Simulation summary

When the (111) InLa₂Ni₂ surface in Cmmm (treated as non-magnetic) is calculated with PBE, the surface energy σ is 0.84 J m-2.

We ran r2SCAN+rVV10 on the (311̄) CsHSeSi surface in C2/m and found that its surface energy σ is 0.35 J m-2.

When the (111) surface of Ir2Si in Pnma is calculated with r2SCAN, the surface energy σ is 2.39 J m-2.

We ran PBE on the (110) AuLa surface in Pnma and found that its surface energy σ is 0.83 J m-2.

When the (202̄1) Ir₅La surface in P6/mmm is calculated with r2SCAN+rVV10, the surface energy σ is 2.21 J m-2.

We ran r2SCAN on the (105) CaGe₂Rh₂ surface in I4/mmm and found that its surface energy σ is 1.23 J m-2.

When the (101) AsF₆Li surface in P4₂/m is calculated with r2SCAN+rVV10, the surface energy σ is 0.18 J m-2.

We ran r2SCAN+rVV10 on the (011̄2) F₄H₃K surface in R3̄c and found that its surface energy σ is 0.29 J m-2.

When the (100) surface of Th3P4 in I-43d is calculated with r2SCAN, the surface energy σ is 1.32 J m-2.

We ran r2SCAN+rVV10 on the (001) HfLi₂Sb₂Zr surface in P4̄m2 and found that its surface energy σ is 0.37 J m-2.

When the (221) AlC₄Si₃ surface in P4̄3m is calculated with r2SCAN, the surface energy σ is 2.44 J m-2.

We ran PBE on the (010) KPt surface in Cmcm and found that its surface energy σ is 0.17 J m-2.

When the (100) surface of marcasite-type FeSe2 in Pnnm (no spin) is calculated with r2SCAN+rVV10, the surface energy σ is 1.67 J m-2.

We ran PBE on the (202̄1) PtSr surface in P6₃/mmc and found that its surface energy σ is 0.77 J m-2.

We ran r2SCAN on the (001) Hf₅Ir₂Pt₉ surface in C2/m and found that its surface energy σ is 1.60 J m-2.

We ran r2SCAN on the (100) CsGe₄NaPd₄ surface in Pmc2₁ and found that its surface energy σ is 0.27 J m-2.